We ran PBEsol on Sc,W-codoped polar orthorhombic ZrO2 (Pca2₁) with 12.5% Sc and 6.25% W on the cation sites (zero stress, single Zr26Sc4W2O64 SQS cell, homogeneous polarization switching with polar and spacer layers interchanged) (remark: not checked against measurements; another path to the same state is lower) and found that its switching barrier is 66.7 meV per formula unit.
When a titanium substitutional on boron in cubic BN (ground-state configuration in each charge state) is calculated with r²SCAN (remark: not checked against measurements), the lowest principal value of the elastic dipole (positive if it expands the crystal) (charge 0) is 28.5 eV, the middle principal value of the elastic dipole (positive if it expands the crystal) (charge 0) is 28.5 eV and the highest principal value of the elastic dipole (positive if it expands the crystal) (charge 0) is 32.4 eV.
When one impact of a neutral 25 eV Ar atom on bare Ru(0001) slab (normal incidence, impact parameters 1.49 Å and 1.54 Å to two topmost Ru atoms, T = 0 K) is calculated with r2SCAN molecular dynamics (remark: one trajectory, not a mean), the kinetic energy of the atoms that stay (at the run's end, after 360 fs) is 3.32 eV, the gain in potential energy (at the run's end, after 360 fs) is 11.29 eV and the energy carried off by the damping that stands for the surrounding solid (at the run's end, after 360 fs) is 7.49 eV.
We ran PBE0-D3(BJ)//ωB97X-D3(BJ) on the gas-phase dissociative ionization e⁻ + MgCp(CF3) → Mg(CF3) + Cp⁺ + 2 e⁻ (remark: not checked against measurements) and found that its thermochemical threshold energy at 0 K is 11.75 eV.
When the NiAl(100) slab with one Sc atom substituted at the Ni site 1.4 Å below its Al-terminated surface is calculated with r2SCAN+rVV10 on rescaled rev-vdW-DF2 geometries (remark: the same calculation in rev-vdW-DF2 missed its lab check on pure metals; metastable, as a structure with a displaced host atom lies lower), the segregation energy (from the like site 4.3 Å deep, negative if this site is favored) is -0.84 eV.
When fluorinated wz-ZnO(10-10) (11.9 F/nm²) with adsorbed SF6 (coverage 0.75 × 10¹⁴ cm⁻², molecular state) is calculated with rev-vdW-DF2//r2SCAN+rVV10 (remark: not checked against measurements; the surface is metastable, as it has a lower form), the adsorption energy (negative if bound) is -0.20 eV.
When interstitial Au in wurtzite BeO in P63mc (in the growth that favours it most, with chemical potentials relative to the elements of 0 eV for Au) is calculated with r2SCAN with HSE06 band edges (remark: a lower state may be missing; the guest may have taken a host atom's site; not checked against measurements), the formation energy with Fermi level at valence band top (charge -1) is 19.57 eV.
When oxygen vacancy in 4:1:1 amorphous In-Ga-Zn oxide (In:Ga:Zn cation ratio) (simulation cell of 174 atoms, sample ID 5) is calculated with DD-PBE0 + transition-state theory with r2SCAN prefactors (remark: a learned potential made the glass; not checked against measurements; a lower path may be missing), the log10 of the defect's diffusivity in cm²/s (charge +2, at 100 °C) is -22.0.
We ran HSE06-D3(BJ)//r2SCAN+rVV10 with a CCSD(T) cluster correction on the etch step (*N)2(*NH)Sn(NH2) + HF(g) → (*N)2(*NH)SnF + NH3(g) (HF replacing NH2; Sn in place of the reacting Si atom) on β-Si3N4(0001) with a mixed termination of 6.0 NH2 nm⁻² and 6.0 NH nm⁻² (simulation cell of 1.50 nm²) (remark: not checked against measurements) and found that its adsorption energy before reaction (negative if bound) is -0.71 eV, its reaction energy (from the separated reactants to the separated products) is -0.53 eV, its reaction energy (from the separated reactants to the adsorbed products, before desorption) is -0.74 eV and its desorption energy of the gaseous product is 0.21 eV.
We ran rev-vdW-DF2 on an ordered monolayer of the carboxylic acid C7H6O2 (R-COOH → RCOO* + ½ H2, R = phenyl) on (111) face of bare iridium (2-molecule cell, 3.93 molecules/nm²) (remark: this kind of calculation missed its lab check; such tilts were far too large) and found that its mean tilt of the tails from the surface normal is 19 degrees.
We ran r2SCAN+rVV10 on a single F adatom on Au(111) (remark: this method missed its lab check on barriers) and found that its hopping diffusion barrier in the easiest direction is 0.104 eV.
When Cu substituting for Al at the coincidence interface of NiAl(110) with Ta-terminated WC-type TaN(0001) (one solute atom per 1.51 nm², matched at 13:20 surface cells, rotated by 16.1°, TaN strained by 1.5% and -0.6%) is calculated with r²SCAN (remark: not checked against measurements; an idealized interface, with no sites tried inside the TaN), the segregation energy from a substitutional site in bulk NiAl (negative if bound) (most stable site) is -0.54 eV.
We ran r2SCAN ΔSCF on r2SCAN+rVV10 geometries on a surface Hf atom (bonded to 4 O and 2 F, and to F of the adsorbate; 1.1 Å below the adsorbate-free surface's top heavy atom; one of 2 alike) beside reacted hexafluorobutadiene (split into C4F5 (on Hf and O) and F (on Hf)) on fluorinated monoclinic HfO2(001), with 7.6 bridging F per nm² (coverage 0.95 per nm²) (remark: its lab check passed, but had no case like this; one of several forms of this termination; the surface is metastable, as it has a lower form; its calibration, in a metal, may not carry over; other products may be lower; less sure for a transition metal in a compound) and found that its core-level Hf 4f7/2 binding energy (from the vacuum level of the adsorbate-free surface, calibrated to one measured line) is 22.71 eV.
When the aqueous oxidation of the Si-Si bond of SiF3-SiF3 (a cluster model of silicon) by H2O2 (3 further explicit waters, etchant at 1 mol/L, multistep oxidation) is calculated with ωB97M-V/SMD//B3LYP-D4 (remark: this method missed its lab check), the electronic energy of the seventh transition state relative to the separated reactants (2 Si-O bonds form, Si-Si breaks, O-O breaks and H transfer) is -46.9 kJ/mol and the electronic energy of the product complex relative to the separated reactants is -674.7 kJ/mol.
When an O atom (neighbours Zn at 1.91 Å (which has 4 O), Zn at 1.91 Å (4 O), In at 2.05 Å (6 O)) in a-InZnO (In:Zn = 1:3) (defect-free, melt-quenched sample 6, broadened by 1 eV, energy scale aligned to the experimental peak of ZnO) is calculated with r2SCAN with half a core hole (remark: not checked against measurements; a learned potential made the glass), the peak cross-section of the O K-edge absorption (1st of 2 peaks) is 0.68 Mb and the peak cross-section of the O K-edge absorption (2nd of 2 peaks) is 1.03 Mb.
When the aqueous conversion of [Ba(OH)(H2O)7]⁺ (dodecahedral, singlet) to [Ba(OH)(H2O)5]⁺ (octahedral, singlet) (balancing H2O in the liquid state) is calculated with LC-ωPBE-D3(BJ)/SMD//B3LYP-D4 with no outer waters (remark: not checked against measurements), the standard Gibbs energy change at 25 °C is 6.8 kJ/mol.
We ran r²SCAN on a Zn atom (bonded to 4 O; 3.88 Å from the defect) at interstitial H (charge -1; as H on metal; nearest metals Zn at 1.7 Å, In at 2.0 Å, Zn at 2.8 Å, In at 3.3 Å and Zn at 3.4 Å) in amorphous indium gallium zinc oxide with an atomic ratio of In:Ga:Zn = 1:1:4 (remark: not checked against measurements; a learned potential made the glass; usually not the lowest form at this charge; without the cell's charged background, about 0.2 eV higher per unit of positive charge; with the core hole its sign may differ) and found that its initial-state Zn 1s binding-energy shift (relative to its element's mean in the defect-free film) is 0.10 eV and its initial-state Zn 1s binding-energy shift (relative to the same atom without the defect) is -0.24 eV.
When the etch step (*NH)Si(CH3)3 + HF(g) + H2O(g) → *NH2 + H2O(g) + SiF(CH3)3(g) (HF breaking the last Si-N back bond, with H2O as the proton's relay) on α-cristobalite SiO2(101) with 4.9 single silanols per nm² (1.63 nm² cell) is calculated with RPBE//r2SCAN+rVV10 (remark: not checked against measurements; a proton is already shared or passed in the adsorbed state), the co-adsorption energy of both molecules before reaction (negative if bound) is -0.75 eV.
When a Zn atom (bonded to 5 O; 3.44 Å from the defect) at an O vacancy holding two H (charge 0; as two H on metals; the missing O was bonded to 4 Zn; nearest metals Zn at 1.9 Å, Zn at 1.9 Å, Zn at 1.9 Å, Zn at 2.2 Å and Ga at 3.5 Å) in amorphous indium gallium zinc oxide with an atomic ratio of In:Ga:Zn = 5:1:6 is calculated with r²SCAN (remark: such values missed their lab check; a learned potential made the glass), the quadrupole coupling C_Q of ⁶⁷Zn is -6.9 MHz and the field-gradient asymmetry η is 0.55.
We ran r²SCAN on an ordered alloy with Bi substituting for 1 of 8 As atoms in GaAs in F-43m, #216 (neutral Ga8As7Bi supercell, space group F-43m, uniaxial tension along [111], all other stress components relaxed) and found that its volume change (at 1% tensile strain) is 0.7 %, its volume change (at 2.5% tensile strain) is 1.7 %, its volume change (at 5% tensile strain) is 3.5 %, its volume change (at 7.5% tensile strain) is 5.3 %, its volume change (at 10% tensile strain) is 7.4 % and its volume change (at 12.5% tensile strain) is 9.5 %.
We ran HSE06 (partly with r2SCAN force constants) + T-matrix and Boltzmann transport on an antimony substitutional on selenium in ZnSe (charge state -1, free-carrier scattering neglected, defect concentration 1 × 10²⁰ cm⁻³) (remark: the same calculation in r2SCAN missed its lab check on dopants that give free carriers; the defect's scattering is probably a little low; the change in the bonds probably reaches beyond the atoms calculated) and found that its lattice thermal conductivity at 300 K (free paths limited by boundaries to 20 nm) is 3.69 W/(m K), its lattice thermal conductivity at 300 K (free paths limited by boundaries to 100 nm) is 7.12 W/(m K) and its lattice thermal conductivity at 300 K (free paths limited by boundaries to 1000 nm) is 11.7 W/(m K).
We ran binary-encounter-Bethe (BEB) theory on G0W0 levels//ωB97X-D3(BJ) on gaseous Hf(NMe2)(OEt) (name: (dimethylamido)(ethoxo)hafnium) (remark: not checked against measurements) and found that its total electron-impact ionization cross section at 8 eV is 1.17 Å², its total electron-impact ionization cross section at 10 eV is 2.46 Å², its total electron-impact ionization cross section at 12 eV is 3.83 Å², its total electron-impact ionization cross section at 15 eV is 6.19 Å², its total electron-impact ionization cross section at 20 eV is 10.8 Å² and its total electron-impact ionization cross section at 30 eV is 17.1 Å².
We ran LAK on r2SCAN geometries on a Ga atom (bonded to 4 O; 3.50 Å from the defect) at interstitial H (charge -1; as H on metal; nearest metals Ga at 1.7 Å, In at 1.9 Å, Ga at 3.1 Å, Ga at 3.2 Å and In at 3.2 Å) in amorphous In-Ga oxide (In:Ga = 1:2) (remark: such values missed their lab check; a learned potential made the glass; usually not the lowest form at this charge; includes a lasting rearrangement of the glass) and found that its quadrupole coupling C_Q of ⁷¹Ga is -11.1 MHz.
When B on C's site next to Ga on Si's site in 4H-SiC in P63mc (4H polytype, charge -1, spin 1/2, on the hexagonal site of Si and the quasi-cubic site of C, about Cs symmetry, nucleus: C with 3 Si at 1.85 Å and 1 Ga at 1.98 Å, 3.31 Å from the atom with the most spin) is calculated with r2SCAN on HSE06 geometries, the net spin on the atom (in its Voronoi cell) is 0.036 electrons.
When an In atom (bonded to 5 O; to 6 O without the defect; 2.20 Å from the defect) at an O vacancy (charge 0; the missing O was bonded to 4 In; nearest metals In at 1.5 Å, In at 2.2 Å, In at 2.2 Å, In at 2.5 Å and In at 3.7 Å) in amorphous In-Ga oxide (In:Ga = 3:1) is calculated with LAK on r2SCAN geometries (remark: such values missed their lab check, which had only other elements; a learned potential made the glass), the quadrupole coupling C_Q of ¹¹⁵In is -139 MHz.
When one Pb atom on free-standing monolayer 1H-MoS2 with Nb in place of one Mo is calculated with HSE06+rVV10 on r2SCAN+rVV10 geometries (remark: not checked against measurements), the barrier to pass through the sheet from where it lands is 7.05 eV.
When the Zr_Si defect 2.6 Å beneath the Si/Ti-terminated (0001) surface of Ti5Si3 is calculated with r2SCAN+rVV10 on rescaled rev-vdW-DF2 geometries (remark: the same calculation in rev-vdW-DF2 missed its lab check on pure metals; the slab may have a lower magnetic state), the substitution energy (Zr taken from solid Zr, Si returned to solid Si) is 3.83 eV and the segregation energy (from the like site 5.1 Å deep, negative if this site is favored) is -0.34 eV.
We ran ωB97X-D3(BJ) on the product complex for the gas-phase abstraction reaction Hf(CH3O)4 + NH2 → Hf(CH3O)3(HCHO) + NH3 (multiplicity: doublet) and found that its C-H distance (bond that the reaction breaks) is 2.51 Å, its C-H Mayer bond order (bond that the reaction breaks) is 0.08, its N-H distance (bond that the reaction forms) is 1.02 Å and its N-H Mayer bond order (bond that the reaction forms) is 0.95.
When the band of the bend of OH bonded to Ga (the lower in wavenumber of 2 such; one mode per cell) at the reacting site after the step O-H* + O-AlMe2* → (O)2AlMe* + CH4 (earlier: AlMe3 monomer binds at O-H and loses Me as CH4) on InGaZnO4 (amorphous, surface OH: 6.9 nm⁻²) (in-plane cell area of 1.2 nm²) is calculated with rev-vdW-DF2 (remark: such values missed their lab check in r2SCAN+rVV10; one small patch, and a learned potential made the glass; the product may have lower forms), the harmonic wavenumber is 819 cm-1.
We ran PBEsol on rescaled r2SCAN geometries on P trapped at a vacancy of Al in TiAlN2 in I41/amd (P next to 3 N, one Ti atom moved from its own site to a site of Al) (remark: not checked against measurements; the small cell strains the interstitial, raising its energy; the lone vacancy reconstructs, with one Ti atom moved from its own site to a site of Al) and found that its binding energy of interstitial P to the vacancy (positive if they attract, without zero-point energy) is 4.67 eV and its binding energy of interstitial P to the vacancy (positive if they attract, with zero-point energy from r2SCAN) is 4.69 eV.
We ran RPBE on rescaled rev-vdW-DF2 geometries on substitutional Zr at a site 4.7 Å below the Al(111) surface (remark: the same calculation in rev-vdW-DF2 missed its lab check on pure metals) and found that its substitution energy (Zr taken from solid Zr, Al returned to solid Al) is -1.31 eV.
We ran LAK on r2SCAN geometries on an In atom (bonded to 5 O; 3.06 Å from the defect) at an O vacancy (charge +2; the missing O was bonded to 4 In; nearest metals In at 2.3 Å, In at 2.5 Å, In at 2.5 Å, In at 3.1 Å and In at 3.6 Å) in amorphous In-Ga-Zn oxide (In:Ga:Zn = 10:1:1) (remark: such values missed their lab check, which had only other elements; a learned potential made the glass) and found that its quadrupole coupling C_Q of ¹¹⁵In is -330 MHz.